DFT results

Formula, System, Method, Remark, Result
bare (-111) surface of monoclinic HfO2, "surface Hf atom (bonded to 6 O, and to I of the adsorbate; 1.4 Å below the adsorbate-free surface's top heavy atom; one of 4 alike) beside reacted TiI4 (split into I3Ti (on Hf and O) and I (on Hf)), coverage 0.76 per nm²", r2SCAN ΔSCF on r2SCAN+rVV10 geometries, "its lab check passed, but had no case like this; its calibration, in a metal, may not carry over; other products may be lower; less sure for a transition metal in a compound", "Hf 4f7/2 core-level binding energy (CLBE, from the surface's pre-adsorption vacuum level, aligned to one measured peak) 21.72 eV"
α-cristobalite SiO2(101) surface with 4.9 single silanol groups/nm², "reaction Y-O-H* + Sn(NMe2)4 → Y-O-Sn(NMe2)3* + HNMe2 (next cycle's ligand exchange; following O-H* + YCp3 → O-Y(C5H5)2* + CpH and then O-Y(C5H5)2* + H2O → O-Y(C5H5)(OH)* + CpH and then O-Y(C5H5)(OH)* + H2O → O-Y(OH)2* + CpH; the grafted Y is bonded to three O and one OH of the surface), 1.63 nm² cell", r2SCAN+rVV10, "a surface group had already gained or lost an atom, unlike in the equation; the starting fragment isn't quite the equation's", ε_HOMO of the starting slab relative to the vacuum level -6.87 eV; slab ε_LUMO referenced to the vacuum level (before reaction) -1.23 eV; outward dipole change Δμ per cell (TS − initial surface) 0.24 e Å